Calculated properties

Task: estimate the r2SCANh result for triclinic PbCu₁₆In₈B₇Se₃₁Br (P1).
Answer: D_calc 5.81 g/cm³